According to r2SCAN meta-GGA, a sheet of HfSTe (biaxial strain ε∥ = +1%) (remark: doubtful) has an electron affinity χ of 4.51 eV.